compound, space group, system, functional, remark, result, measured
TaW₃Mo₄, "Pmmm, no. 47", -, HSE12s, -, elastic Debye temperature θD 425.5 K, -
rhombohedral KNbO3, R3m, +1.5% shear strain between [11-20] and [1-100], mBEEF, -, strain-induced change in total energy 0.592 meV per atom; τ 0.935 GPa, -
ordered Hf₀.₇₅Zr₀.₂₅O₂, "P4̄m2, no. 115", "under biaxial strain of -2.25% in the (100) plane, other dimensions fixed", TM, -, strain-induced change in total energy 17.17 meV per atom; half-trace of the in-plane stress tensor (compression negative) -11.19 GPa, -
MgSn₄Se₅, "R3̄m, no. 166", +1% biaxial strain parallel to (0001), r²SCAN+SOC, -, volume 26.3 Å³ per atom, -
GaZrN₂, "C2/m, no. 12", -, HSE, -, volume 11.3 Å³ per atom, -
Nb₃SeTe₈, "C2/m, no. 12", applied [100]–[010] shear of +3.38%, r²SCAN+D3(BJ), -, D(E) averaged from about 0.4 eV below to about 0.4 eV above EF 0.636 states/eV per atom; strain-induced change in total energy 1.180 meV per atom; τ 0.400 GPa, -
TaW₃Si₈, "Pmmm, no. 47", -, MS-PBEl, -, volume 13.7 Å³ per atom, -
TiSi₂C₃, "P3m1, no. 156", at a pressure of 5 GPa, GGA-PBEsol, -, lowest Γ-point phonon frequency excluding acoustic modes (imaginary reported as negative) 42.06 cm-1, -
SrGa₂H₆, "R3m, no. 160", -, HSE06+D3(BJ), without LO-TO splitting, ω_max(Γ) 1879 cm-1, -
MgGa₂, "P6/mmm, no. 191", -, r²SCAN, -, ΔEf -0.09 eV/atom, "MgGa2 (phase not stated): formation enthalpy = -34.2 kJ/mol, or -0.11815 eV/atom (referred to solid Mg and solid Ga)"
Sb₂O₂Se, "I4/mmm, no. 139", -, PBE0, -, calculated energy gap 1.14 eV, -
CaMg₃H₄N₄, "P2, no. 3", -, PBEsol+D3(BJ), -, lowest Γ-point phonon frequency excluding acoustic modes (imaginary reported as negative) 178.2 cm-1, -